Calculated properties

ZrTiC2 in P-3m1, on the lattice of ZrTiN2 by r2SCAN-L -> DOS near EF (about ±0.2 eV) 0.161 states/eV per atom
BaMgCu in P4/nmm, on the lattice of BaMgAu by PBEsol -> wavenumber of the lowest-lying optical phonon at the Brillouin zone centre (negative if imaginary) 51.05 cm^-1